First-principles data

Crystal	Symmetry	System	measured	Functional	Result
TiGeSi(010) surface	Fdd2	10.8 Å thick	-	rev-vdW-DF2	work function φ 4.22 eV
NiAl2	P-3m1	(11-20) surface, 7.0 Å film	-	DFT-PBE	DOS within ~0.2 eV of EF 0.574 states/eV per atom
In5Al3N8	Cm	-	-	DFT-HSE06	calculated largest eigenvalue gap in the neighborhood of the Fermi level 1.921 eV; calculated occupied-unoccupied gap 1.921 eV
w-AlN(10-10) surface	-	8.1 Å thick	AlN (P63mc): ionisation energy 9.5 eV (air-exposed epitaxial film, unchanged after sputter and anneal, synchrotron ARUPS)	DFT-PBE	IP 5.63 eV